Relaxed structures from a DFT study of these cases:
- Se on Si's site with added H near the interface of SiO2 on Si(001)
- Se on Si's site near the interface of SiO2 on Si(001)

They can include metastable forms and reference structures, such as a clean host or a free molecule. Learned potentials proposed many of the starting structures, and made any amorphous part.

A periodic cell (H7O86SeSi165, charge -1), relaxed in HSE06:
259
Lattice="12.1738 0 0 0 12.1738 0 -0.3008 0.1299 29.8115" pbc="T T T"
O 0.973 8.326 0.022
O 5.984 6.076 0.12
Si 9.372 11.257 0.13
O 3.824 1.376 0.232
Si 2.466 8.951 0.417
O 10.44 10.114 0.507
Si 2.273 0.921 0.559
Si 4.495 5.557 0.648
Si 5.3 1.913 0.713
Si 7.468 6.621 0.692
Si 11.733 7.682 0.652
Si 7.132 10.566 0.651
Si 11.915 3.911 0.76
Si 9.569 3.296 0.921
O 9.87 0.333 1.005
Si 2.328 10.98 1.694
Si 3.526 7.341 1.835
Si 6.121 0.075 1.94
Si 7.21 8.589 1.95
Si 10.919 9.435 1.942
Si 1.129 2.433 1.962
Si 12.11 5.873 2.001
Si 4.83 3.736 2.072
Si 8.422 4.975 2.057
Si 9.666 1.401 2.231
Si 0.527 10.412 3.18
Si 4.177 11.556 3.152
Si 2.931 3.142 3.322
Si 1.775 6.641 3.272
Si 5.33 8.01 3.253
Si 9.048 9.088 3.34
Si 7.812 0.688 3.442
Si 11.595 1.774 3.449
Si 6.648 4.285 3.417
Si 10.259 5.558 3.402
Si 3.554 1.218 4.562
Si 5.997 6.178 4.648
Si 1.134 8.546 4.556
Si 4.749 9.806 4.636
Si 10.894 3.671 4.686
Si 2.376 4.915 4.731
Si 8.443 10.957 4.668
Si -0.043 12.106 4.731
Si 7.212 2.482 4.791
Si 9.66 7.345 4.773
Si 1.79 0.607 6.016
Si 5.338 1.833 6.019
Si 0.529 4.3 6.048
Si 4.211 5.525 6.048
Si 11.531 7.969 6.03
Si 2.935 9.151 5.985
Si 6.591 10.375 6.005
Si 10.261 11.544 6.041
Si 9.085 3.063 6.064
Si 7.804 6.735 6.06
Si 9.669 1.213 7.383
Si 1.15 2.447 7.363
Si 4.786 3.668 7.383
Si 8.459 4.893 7.388
Si -0.066 6.129 7.391
Si 3.573 7.347 7.386
Si 7.193 8.569 7.39
Si 10.88 9.756 7.418
Si 2.362 10.967 7.378
Si 5.989 12.201 7.378
Si 7.827 0.64 8.735
Si 11.493 1.836 8.717
Si 2.959 3.071 8.739
Si 6.643 4.247 8.722
Si 10.279 5.516 8.745
Si 1.758 6.711 8.749
Si 9.026 9.148 8.746
Si 4.176 11.573 8.741
Si 5.398 7.933 8.765
Si 0.534 10.4 8.751
Si -0.069 0.055 10.119
Si 3.56 1.24 10.095
Si 7.25 2.459 10.126
Si 10.898 3.665 10.075
Si 2.378 4.883 10.121
Si 6.052 6.068 10.077
Si 9.626 7.316 10.104
Si 1.121 8.549 10.069
Si 4.779 9.76 10.112
Si 8.432 10.994 10.091
Si 5.391 1.842 11.441
Si 0.54 4.242 11.438
Si 4.254 5.451 11.43
Si 11.453 7.956 11.398
Si 2.935 9.129 11.43
Si 10.253 11.639 11.446
Si 1.748 0.661 11.499
Si 9.085 3.119 11.478
Si 7.835 6.671 11.504
Si 6.609 10.383 11.454
Si -0.124 6.1 12.638
Si 3.687 7.316 12.684
Si 10.813 9.774 12.743
Si 9.692 1.31 12.83
Si 4.815 3.634 12.844
Si 7.181 8.535 12.783
Si 2.314 10.938 12.775
Si 5.992 12.211 12.808
Si 1.199 2.494 12.915
Si 8.495 4.89 12.946
Se 2.029 6.116 13.877
Si 7.816 0.765 14.137
Si 8.987 9.206 14.105
Si 0.443 10.365 14.086
Si 4.152 11.487 14.106
Si 11.502 1.912 14.246
Si 10.417 5.59 14.211
Si 5.372 7.944 14.164
Si 3.099 2.941 14.316
Si 6.597 4.217 14.265
H 0.695 7.438 15.304
Si 8.339 11.077 15.392
Si 6.005 6.147 15.478
Si 9.758 7.482 15.482
Si 4.743 9.731 15.539
Si -0.14 12.142 15.47
Si 3.612 1.031 15.585
Si 10.985 3.765 15.636
Si 7.164 2.396 15.746
Si 0.817 8.814 15.796
Si 2.727 4.625 15.854
Si 7.966 6.604 16.619
Si 6.418 10.909 16.741
Si 1.795 0.102 16.804
Si 10.163 11.518 16.767
Si 8.929 3.575 16.863
Si 2.808 9.363 16.854
Si 5.533 1.027 16.981
Si 0.733 4.356 16.992
O 8.338 5.084 17.105
Si 4.475 5.505 17.123
Si 11.08 8.676 17.09
O 2.4 10.862 17.383
O 0.408 5.839 17.603
O 10.41 10.087 17.551
H 9.887 0.384 17.793
H 5.202 4.466 17.916
O 7.816 7.61 17.901
O 6.886 10.155 18.138
O 1.266 0.828 18.163
O 3.082 8.386 18.154
O 0.957 3.412 18.321
O 9.246 3.119 18.41
O 11.261 7.881 18.503
Si 4.177 7.293 18.663
Si 11.707 6.376 18.846
Si 7.032 8.685 18.798
O 10.399 5.458 19.004
O 5.539 8.108 19.009
Si 1.572 2.12 19.063
Si 4.59 1.343 19.189
O 3.188 2.204 19.244
Si 9.686 4.142 19.589
O 4.302 12.032 19.821
O 3.731 6.72 20.146
O 5.623 2.113 20.178
O 0.426 6.349 20.175
O 7.853 8.838 20.18
O 8.419 4.634 20.441
O 0.79 1.933 20.474
O 10.754 3.386 20.502
H 2.128 10.993 20.626
O 6.093 5.738 20.81
O 7.994 1.453 21.089
H 2.424 7.946 21.091
Si 3.459 11.395 21.071
O 10.589 0.859 21.16
Si 11.539 2.179 21.191
O 8.725 11.143 21.154
Si 4.72 6.359 21.394
Si 6.544 2.019 21.499
Si 7.283 4.916 21.522
Si 8.129 9.69 21.52
Si 9.109 0.438 21.668
Si 0.552 6.955 21.656
O 1.731 8.05 21.749
O 4.221 10.114 21.704
O 6.724 3.51 22.097
O 11.341 7.66 22.068
O 3.341 0.352 22.228
O 5.055 7.699 22.22
O 4.024 5.233 22.316
O 6.732 9.799 22.311
O 9.197 9.01 22.502
O 5.854 1.081 22.636
O 0.8 5.689 22.633
Si 5.243 9.256 22.595
O 11.779 2.642 22.724
O 7.784 5.808 22.779
Si 4.335 1.139 23.218
O 3.899 2.686 23.188
O 9.981 4.565 23.217
Si 10.392 8.231 23.221
O 9.031 0.546 23.284
Si 3.889 4.237 23.579
Si 11.016 3.506 23.855
Si 8.963 5.638 23.869
O 9.74 7.03 24.097
Si 1.09 5.314 24.165
O 11.268 9.151 24.231
O 5.004 9.425 24.197
O 2.472 4.518 24.283
O 11.302 0.238 24.48
Si 9.856 0.939 24.605
O 4.247 0.458 24.693
O -0.069 4.324 24.723
O 5.053 4.521 24.672
O 10.119 2.523 24.765
O 1.149 6.67 25.023
O 1.7 11.996 24.974
O 4.81 7.056 25.158
O 8.408 5.109 25.282
Si 5.44 8.51 25.464
O 7.063 8.502 25.629
Si 0.226 12.154 25.62
Si 11.18 9.372 25.84
Si 3.089 12.278 25.769
O 9.073 0.451 25.907
Si 4.954 5.614 25.862
O 9.593 9.416 26.12
O -0.24 10.743 26.301
Si 1.13 7.372 26.473
O 2.267 8.521 26.507
O 0.325 1.306 26.585
O 11.877 8.13 26.629
Si 8.078 9.267 26.64
O 2.915 1.393 26.741
O 6.29 5.734 26.745
O 3.306 11.006 26.734
Si 7.761 5.072 26.754
O 3.691 5.227 26.769
O 7.471 10.757 26.826
O 4.816 8.987 26.883
O 7.466 3.555 27.202
Si 8.294 12.099 27.197
Si 3.321 9.482 27.264
Si 1.567 1.924 27.473
O 1.76 3.544 27.626
O 1.401 6.199 27.575
O 7.294 1.043 27.77
Si 2.491 5.001 27.814
O 8.731 5.883 27.769
O 8.17 8.472 28.039
Si 7.296 2.52 28.423
O 9.332 11.722 28.373
Si 8.74 7.154 28.808
O 3.012 9.386 28.849
O 1.285 1.212 28.898
H -0.166 4.275 29.16
H 6.05 10.481 29.217
O 5.901 2.594 29.253
O 3.172 5.169 29.273
O 10.267 7.427 29.341
O 8.562 2.821 29.368

A periodic cell (H7O86SeSi165, net moment 1 μB), relaxed in HSE06:
259
Lattice="12.1738 0 0 0 12.1738 0 -0.3008 0.1299 29.8115" pbc="T T T"
O 0.987 8.323 0.027
O 5.997 6.072 0.125
Si 9.386 11.254 0.124
O 3.84 1.367 0.24
Si 2.48 8.948 0.416
O 10.451 10.11 0.507
Si 2.287 0.916 0.557
Si 4.507 5.552 0.646
Si 11.745 7.679 0.649
Si 7.145 10.56 0.647
Si 5.317 1.907 0.714
Si 7.482 6.617 0.69
Si 11.928 3.906 0.76
Si 9.583 3.29 0.921
O 9.879 0.324 1.009
Si 2.342 10.975 1.696
Si 3.539 7.337 1.834
Si 6.136 0.067 1.941
Si 7.224 8.585 1.95
Si 10.931 9.431 1.94
Si 1.141 2.427 1.962
Si 12.122 5.869 1.999
Si 4.843 3.73 2.072
Si 8.434 4.969 2.056
Si 9.678 1.394 2.231
Si 0.54 10.406 3.179
Si 4.192 11.549 3.153
Si 2.943 3.134 3.321
Si 1.788 6.634 3.27
Si 5.344 8.004 3.252
Si 9.06 9.085 3.341
Si 7.825 0.68 3.446
Si 11.608 1.767 3.449
Si 6.66 4.277 3.418
Si 10.27 5.553 3.4
Si 3.566 1.211 4.562
Si 6.01 6.171 4.647
Si 1.147 8.539 4.553
Si 4.765 9.798 4.637
Si 10.905 3.665 4.683
Si 2.387 4.908 4.728
Si 8.458 10.951 4.674
Si -0.03 12.098 4.73
Si 7.222 2.474 4.794
Si 9.672 7.339 4.771
Si 1.801 0.599 6.016
Si 5.347 1.822 6.022
Si 0.541 4.293 6.044
Si 4.223 5.516 6.045
Si 11.543 7.963 6.026
Si 2.947 9.144 5.982
Si 6.606 10.367 6.01
Si 10.277 11.541 6.046
Si 9.098 3.056 6.062
Si 7.818 6.728 6.061
Si 9.683 1.212 7.387
Si 1.157 2.44 7.361
Si 4.795 3.66 7.383
Si 8.472 4.886 7.387
Si -0.055 6.122 7.386
Si 3.585 7.339 7.382
Si 7.212 8.56 7.397
Si 10.894 9.747 7.419
Si 2.372 10.957 7.381
Si 5.998 12.188 7.385
Si 7.839 0.635 8.732
Si 11.505 1.836 8.726
Si 2.966 3.058 8.735
Si 6.655 4.237 8.718
Si 10.292 5.512 8.744
Si 1.769 6.705 8.743
Si 4.182 11.558 8.75
Si 5.408 7.925 8.762
Si 9.044 9.142 8.754
Si 0.544 10.39 8.756
Si -0.066 0.046 10.117
Si 3.563 1.228 10.095
Si 7.261 2.453 10.122
Si 10.91 3.669 10.085
Si 2.385 4.876 10.107
Si 6.07 6.06 10.066
Si 9.646 7.305 10.112
Si 1.133 8.535 10.074
Si 4.79 9.745 10.12
Si 8.442 10.992 10.088
Si 5.401 1.827 11.431
Si 4.272 5.418 11.41
Si 11.472 7.947 11.419
Si 2.941 9.11 11.444
Si 10.257 11.634 11.447
Si 1.75 0.639 11.496
Si 9.092 3.116 11.479
Si 0.564 4.236 11.453
Si 7.846 6.668 11.501
Si 6.621 10.383 11.452
Si 12.033 6.074 12.678
Si 3.756 7.286 12.682
Si 10.815 9.771 12.749
Si 9.693 1.305 12.83
Si 4.832 3.615 12.838
Si 7.213 8.541 12.774
Si 2.313 10.924 12.79
Si 5.995 12.206 12.809
Si 1.19 2.467 12.917
Si 8.492 4.886 12.943
Se 2.05 6.341 13.984
Si 7.814 0.764 14.134
Si 8.994 9.21 14.115
Si 0.432 10.365 14.097
Si 4.145 11.507 14.11
Si 10.386 5.594 14.238
Si 5.412 7.966 14.159
Si 11.493 1.907 14.255
Si 3.093 2.944 14.287
Si 6.599 4.212 14.265
H 0.451 7.443 15.407
Si 8.324 11.078 15.393
Si 6.007 6.15 15.466
Si 9.745 7.496 15.512
Si 4.719 9.737 15.534
Si 12.01 12.137 15.484
Si 3.6 1.043 15.6
Si 10.949 3.759 15.64
Si 7.153 2.388 15.744
Si 2.66 4.754 15.693
Si 0.753 8.819 15.823
Si 7.951 6.607 16.635
Si 6.4 10.906 16.74
Si 1.774 0.101 16.804
Si 2.778 9.345 16.846
Si 10.127 11.537 16.79
Si 8.901 3.571 16.873
Si 0.697 4.405 16.939
Si 5.529 1.025 16.985
O 8.303 5.078 17.099
Si 4.414 5.561 17.062
Si 11.035 8.72 17.142
O 2.374 10.85 17.355
O 0.391 5.867 17.596
O 10.352 10.122 17.608
H 9.852 0.433 17.783
H 4.98 4.384 17.785
O 7.802 7.609 17.914
O 6.874 10.156 18.132
O 1.269 0.829 18.167
O 1.073 3.423 18.195
O 3.056 8.387 18.156
O 9.219 3.12 18.416
O 11.24 7.9 18.534
Si 4.157 7.304 18.669
Si 7.019 8.692 18.807
Si 11.685 6.387 18.851
Si 1.598 2.143 19.029
O 10.379 5.462 18.963
O 5.521 8.116 18.991
Si 4.603 1.335 19.196
O 3.21 2.211 19.222
Si 9.669 4.157 19.585
O 4.298 12.027 19.815
O 3.726 6.713 20.14
O 5.641 2.106 20.173
O 0.405 6.33 20.174
O 7.84 8.85 20.183
O 0.791 2.009 20.427
O 8.413 4.66 20.436
O 10.754 3.416 20.482
H 2.126 11.001 20.633
O 6.088 5.744 20.804
O 10.605 0.881 21.131
O 8.012 1.466 21.087
H 2.416 7.951 21.079
O 8.736 11.153 21.14
Si 3.459 11.399 21.078
Si 11.544 2.21 21.17
Si 4.718 6.364 21.397
Si 6.558 2.021 21.501
Si 7.277 4.927 21.525
Si 8.132 9.706 21.522
Si 9.13 0.448 21.656
Si 0.544 6.955 21.652
O 1.706 8.069 21.715
O 4.223 10.122 21.708
O 6.725 3.516 22.09
O 11.329 7.65 22.064
O 3.35 0.366 22.222
O 5.053 7.711 22.206
O 4.025 5.24 22.32
O 6.735 9.815 22.311
O 9.201 9.022 22.497
O 5.866 1.081 22.633
O 0.82 5.698 22.63
Si 5.248 9.265 22.599
O 11.785 2.663 22.702
O 7.777 5.815 22.782
Si 4.348 1.144 23.219
O 3.916 2.692 23.183
O 9.98 4.574 23.209
Si 10.39 8.235 23.221
O 9.06 0.545 23.27
Si 3.896 4.239 23.583
Si 11.02 3.517 23.843
Si 8.961 5.643 23.869
O 9.732 7.038 24.097
Si 1.1 5.319 24.163
O 11.275 9.149 24.225
O 5.012 9.425 24.2
O 2.477 4.513 24.284
O 11.324 0.246 24.474
Si 9.875 0.941 24.598
O 4.261 0.46 24.691
O -0.067 4.334 24.713
O 5.062 4.525 24.673
O 10.13 2.526 24.751
O 1.165 6.673 25.023
O 1.717 11.995 24.974
O 4.822 7.057 25.157
O 8.412 5.108 25.28
Si 5.452 8.511 25.467
O 7.074 8.501 25.629
Si 0.242 12.154 25.618
Si 11.192 9.372 25.836
Si 3.105 12.279 25.77
O 9.089 0.45 25.898
Si 4.964 5.616 25.863
O 9.606 9.414 26.119
O -0.229 10.743 26.294
Si 1.142 7.373 26.473
O 2.279 8.522 26.511
O 0.339 1.304 26.587
O 11.888 8.131 26.626
Si 8.091 9.267 26.639
O 2.93 1.393 26.742
O 6.299 5.734 26.749
O 3.323 11.007 26.736
Si 7.769 5.072 26.754
O 3.701 5.228 26.769
O 7.486 10.758 26.825
O 4.829 8.986 26.887
O 7.479 3.556 27.206
Si 8.311 12.099 27.19
Si 3.334 9.483 27.264
Si 1.58 1.923 27.472
O 1.77 3.544 27.63
O 1.411 6.2 27.576
O 7.311 1.042 27.767
Si 2.5 5.001 27.813
O 8.742 5.882 27.768
O 8.183 8.473 28.041
Si 7.311 2.517 28.421
O 9.348 11.723 28.37
Si 8.753 7.153 28.804
O 1.301 1.21 28.899
O 3.026 9.387 28.852
H -0.152 4.27 29.161
H 6.055 10.474 29.219
O 5.918 2.587 29.258
O 3.182 5.167 29.274
O 10.279 7.423 29.342
O 8.577 2.816 29.37
